* SrBi5O9 (P1): hybrid DFT (HSE06) ε$_{inf}$ 5.68, optical refractive index 2.38, refractive index anisotropy (Δn) 0.374, normal-incidence reflectance below the band gap 0.167, electronic polarizability volume 37.0 Å³ per formula unit
* MnVF$_{5}$ (manganese vanadium fluoride) (C2/c): hybrid DFT (HSE06) ε$_{inf}$ 2.34, optical refractive index 1.53, refractive index anisotropy (Δn) 0.081, normal-incidence reflectance below the band gap 0.044, electronic polarizability volume 6.86 Å³ per formula unit
* YAgZrS$_{4}$ (yttrium silver zirconium sulfide) (Imma): DFT (r2SCAN) ε$_{inf}$ 7.32, ionic dielectric constant 13.9, optical refractive index 2.71, refractive index anisotropy (Δn) 0.091, normal-incidence reflectance below the band gap 0.212, electronic polarizability volume 26.8 Å³ per formula unit
* K2Sn(NH2)6 (R-3): DFT (r2SCAN) ε$_{inf}$ 2.60, ionic dielectric constant 2.28, optical refractive index 1.61, refractive index anisotropy (Δn) 0.030, normal-incidence reflectance below the band gap 0.055, electronic polarizability volume 19.1 Å³ per formula unit
* PrBr3 (P63/m): hybrid DFT (HSE06) ε$_{inf}$ 4.15, optical refractive index 2.04, refractive index anisotropy (Δn) 0.084, normal-incidence reflectance below the band gap 0.117, electronic polarizability volume 14.8 Å³ per formula unit
* Ba$_{2}$Cu$_{2}$O$_{5}$ (barium copper oxide) (Pna2$_{1}$): hybrid DFT (HSE06) ε$_{inf}$ 4.28, optical refractive index 2.07, refractive index anisotropy (Δn) 0.480, normal-incidence reflectance below the band gap 0.121, electronic polarizability volume 18.9 Å³ per formula unit
* LaWBO$_{6}$ (P2$_{1}$): hybrid DFT (HSE06) ε$_{inf}$ 3.60, optical refractive index 1.90, refractive index anisotropy (Δn) 0.048, normal-incidence reflectance below the band gap 0.096, electronic polarizability volume 12.8 Å³ per formula unit
* alpha-NaVO$_{3}$ (C2/c): DFT (r2SCAN) ε$_{inf}$ 3.17, ionic dielectric constant 3.44, optical refractive index 1.78, refractive index anisotropy (Δn) 0.211, normal-incidence reflectance below the band gap 0.079, electronic polarizability volume 6.93 Å³ per formula unit [expt.: NaVO3 (β, metamunirite, Pnma): refractive index = 1.78 (at 589 nm, least principal value)]
* Lu$_{2}$Ti$_{2}$O$_{7}$ (lutetium titanium oxide) (P2$_{1}$): hybrid DFT (HSE06) ε$_{inf}$ 4.63, optical refractive index 2.15, refractive index anisotropy (Δn) 0.077, normal-incidence reflectance below the band gap 0.133, electronic polarizability volume 16.3 Å³ per formula unit
* TmNiBi (F-43m): hybrid DFT (HSE06) ε$_{inf}$ 17.9, optical refractive index 4.23, refractive index anisotropy (Δn) 0.000, normal-incidence reflectance below the band gap 0.382, electronic polarizability volume 13.1 Å³ per formula unit
* HfV$_{2}$O$_{6}$ (hafnium vanadium oxide) (Cm): hybrid DFT (HSE06) ε$_{inf}$ 5.09, optical refractive index 2.26, refractive index anisotropy (Δn) 0.151, normal-incidence reflectance below the band gap 0.149, electronic polarizability volume 13.9 Å³ per formula unit
* CdIn$_{2}$SiAs$_{4}$ (I-42m): r2SCAN and r2SCAN+rVV10 ε$_{inf}$ 11.9, ionic dielectric constant 2.86, optical refractive index 3.45, refractive index anisotropy (Δn) 0.008, normal-incidence reflectance below the band gap 0.303, electronic polarizability volume 38.7 Å³ per formula unit
* K2NaGaP2 (Ibam): r2SCAN and r2SCAN+rVV10 ε$_{inf}$ 5.75, ionic dielectric constant 5.01, optical refractive index 2.40, refractive index anisotropy (Δn) 0.358, normal-incidence reflectance below the band gap 0.169, electronic polarizability volume 21.8 Å³ per formula unit
* CsTiBr3 (C2/m): hybrid DFT (HSE06) ε$_{inf}$ 3.33, optical refractive index 1.82, refractive index anisotropy (Δn) 0.149, normal-incidence reflectance below the band gap 0.085, electronic polarizability volume 16.8 Å³ per formula unit
* Nd2(C3H2O6)3·6H2O (R32): hybrid DFT (HSE06) ε$_{inf}$ 2.30, optical refractive index 1.52, refractive index anisotropy (Δn) 0.036, normal-incidence reflectance below the band gap 0.042, electronic polarizability volume 40.4 Å³ per formula unit
* MgMo2O7 (P21/c): hybrid DFT (HSE06) ε$_{inf}$ 2.90, optical refractive index 1.70, refractive index anisotropy (Δn) 0.094, normal-incidence reflectance below the band gap 0.068, electronic polarizability volume 14.7 Å³ per formula unit
* KHo(CO$_{3}$)$_{2}$ (C2/c): DFT (r2SCAN) ε$_{inf}$ 2.69, ionic dielectric constant 4.86, optical refractive index 1.64, refractive index anisotropy (Δn) 0.124, normal-incidence reflectance below the band gap 0.059, electronic polarizability volume 11.0 Å³ per formula unit
* Sr2SeS (R-3m): r2SCAN and r2SCAN+rVV10 ε$_{inf}$ 4.52, ionic dielectric constant 5.70, optical refractive index 2.13, refractive index anisotropy (Δn) 0.004, normal-incidence reflectance below the band gap 0.130, electronic polarizability volume 14.8 Å³ per formula unit
* NiSc2SnO6 (R3): r2SCAN+U and HSE06 ε$_{inf}$ 4.10, ionic dielectric constant 9.47, optical refractive index 2.02, refractive index anisotropy (Δn) 0.039, normal-incidence reflectance below the band gap 0.115, electronic polarizability volume 13.9 Å³ per formula unit
* stillwellite-type BaBAsO$_{5}$: hybrid DFT (HSE06) ε$_{inf}$ 2.85, optical refractive index 1.69, refractive index anisotropy (Δn) 0.032, normal-incidence reflectance below the band gap 0.066, electronic polarizability volume 10.0 Å³ per formula unit
* monoclinic double perovskite Sr$_{2}$InNbO$_{6}$: hybrid DFT (HSE06) ε$_{inf}$ 4.11, optical refractive index 2.03, refractive index anisotropy (Δn) 0.008, normal-incidence reflectance below the band gap 0.115, electronic polarizability volume 16.3 Å³ per formula unit
* Nd$_{2}$HgO$_{4}$ (neodymium mercury oxide) (C2/m): DFT (r2SCAN) ε$_{inf}$ 4.38, ionic dielectric constant 7.95, optical refractive index 2.09, refractive index anisotropy (Δn) 0.144, normal-incidence reflectance below the band gap 0.125, electronic polarizability volume 14.8 Å³ per formula unit
* perovskite InCrO$_{3}$: r2SCAN+U and HSE06 ε$_{inf}$ 4.93, ionic dielectric constant 22.1, optical refractive index 2.22, refractive index anisotropy (Δn) 0.029, normal-incidence reflectance below the band gap 0.144, electronic polarizability volume 7.12 Å³ per formula unit
* Ba$_{3}$Ga$_{2}$Ge$_{4}$O$_{14}$ (P321): hybrid DFT (HSE06) ε$_{inf}$ 3.27, optical refractive index 1.81, refractive index anisotropy (Δn) 0.003, normal-incidence reflectance below the band gap 0.083, electronic polarizability volume 33.2 Å³ per formula unit